Simulation summary

At the PBE+D3(BJ) level, MgCaCl2Br2 (Cm, no. 8) shows an avg. NN distance at the Ca site (6 neighbors) of 2.794 angstrom.

According to DFT (PBE), CaHfTa2O8 (P2, no. 3) has an avg. NN distance at the Ca site (6 neighbors) of 2.333 angstrom.